[DFT (PBEsol)] clean low-quartz SiO2(0001) terminated by siloxane bridges, band of the umbrella of CH3 bonded to N (mixed with the antisymmetric deformation of CH3 bonded to N; 2 modes per cell) at the reacting site after the step SiMe3(NMe2) → SiMe3* + NMe2*, 1.4 nm² cell (remark: not checked against measurements; the product may have lower forms): infrared intensity (per cell, field normal to the surface) = 0.2 km/mol
[DFT (PBEsol)] Si(100)-(2×1), with one OH and one H on each dimer, and every OH on the same side of the row, band of the C-C stretch of CH3 bonded to C (mixed with the N-C stretch of CH2 bonded to C and N; the lower in wavenumber of 2 such; one mode per cell) at the reacting site after the step O-H* + Hf(NEtMe)4 → O-Hf(NEtMe)3* + HNEtMe, 1.2 nm² cell (remark: not checked against measurements; the product may have lower forms; rough, from few k-points): infrared intensity (per cell, summed over both in-plane directions) = 72 km/mol